DFT results

BEEF-vdW predicts that a Pt-on-Li substitution in FeLa₂LiO₆ (R-3, rhombohedral) (1 out of 4) (remark: not the ground state) has a net spin moment of the cell of 15 μB and a largest spin moment on one atom of 3.119 μB.